DFT results

With r2SCAN, we obtain for a neutral H interstitial in VMo3N4 (P-6m2) (32-atom cell) a density of states N(E) averaged over approximately EF ± 0.4 eV of 0.363 states/eV per atom. With r2SCAN, we obtain for Al substituting for Si (site 2 of 3) in La2VPt3Si4 (P-4m2) (1 in 16) a density of states N(E) averaged over approximately EF ± 0.4 eV of 0.467 states/eV per atom, a spin polarization P close to the Fermi level of 7.09 %, a total magnetic moment per cell of 8.778 μ_B and a max. atomic spin moment ms of 2.077 μ_B. Calculations on Ag substituting for Zr in ZrNi2Si2 (I4/mmm) (1 in 5) with LDA yield a density of states N(E) averaged over approximately EF ± 0.4 eV of 0.548 states/eV per atom. With r²SCAN+rVV10, we obtain for neutral antisite S on the Pt sublattice (S_Pt) (site 1 of 5) in Pt₅S₅Se₄Te (P3m1, #156) (45-atom host supercell) a density of states N(E) averaged over approximately EF ± 0.4 eV of 0.220 states/eV per atom. Calculations on CS₂Sc₄Se (I4/mmm, #139) with r²SCAN+rVV10 yield a density of states N(E) averaged over approximately EF ± 0.4 eV of 0.353 states/eV per atom. With optPBE-vdW, we obtain for AuSeTl (C2/m, #12) a density of states N(E) averaged over approximately EF ± 0.4 eV of 0.107 states/eV per atom. Calculations on AlFeMnV (F4̄3m, #216) with optB88-vdW yield a density of states N(E) averaged over approximately EF ± 0.4 eV of 0.809 states/eV per atom, a spin polarization P close to the Fermi level of -55.63 % and a max. atomic spin moment ms of 0.791 μ_B. With GAM, we obtain for a neutral S vacancy (site 3 of 3) in Mo3ReS6Te2 (Pmm2) (24-atom cell) a density of states N(E) averaged over approximately EF ± 0.4 eV of 0.351 states/eV per atom. Calculations on Cu on the Co site (Cu_Co) in Co₂HfSi₂ (I4/mmm, #139) (1 in every 10 substituted) with HSE06 yield a density of states N(E) averaged over approximately EF ± 0.4 eV of 0.325 states/eV per atom. Calculations on a neutral Au vacancy (next to 7 Au, 1 Ba and 6 Pd) in BaPd5Au7 (C2) (26-atom cell) with optB88-vdW yield a density of states N(E) averaged over approximately EF ± 0.4 eV of 0.538 states/eV per atom. With r2SCAN, we obtain for Ir₁₆O₃₁Si (R3, #146) a density of states N(E) averaged over approximately EF ± 0.4 eV of 0.584 states/eV per atom. With HSE06, we obtain for Ge₆Ta₃V₇ (P6̄2m, #189) a density of states N(E) averaged over approximately EF ± 0.4 eV of 0.419 states/eV per atom. Calculations on La₅PSb₄ (I4/mmm, #139) with PBEsol yield a density of states N(E) averaged over approximately EF ± 0.4 eV of 0.213 states/eV per atom. Calculations on Zn on the Au site (Zn_Au) in AuCa₃Pd₈ (R3m, #160) (1 in every 4 substituted) with r²SCAN+SOC yield a density of states N(E) averaged over approximately EF ± 0.4 eV of 0.521 states/eV per atom. Calculations on a neutral S-on-Se antisite (site 2 of 5) in a sheet of NbMo2SSe5 (27-atom cell) with r2SCAN yield a density of states N(E) averaged over approximately EF ± 0.4 eV of 0.341 states/eV per atom. With r2SCAN, we obtain for As (arsenic) (C2/m, #12) a density of states N(E) averaged over approximately EF ± 0.4 eV of 0.399 states/eV per atom.